[DD-RSH-CAM] LiNbO3-type LiTaO3, substitutional Sr impurity at the Li site (Sr_{Li}) (remark: this charge state isn't settled): shortest Sr–O bond length, q = +1 = 2.29 Å, displacement of Sr from the lattice site in charge state +1 = 0.46 Å, shortest Sr–O bond length, q = 0 = 2.26 Å, displacement of Sr from the lattice site in charge state 0 = 0.45 Å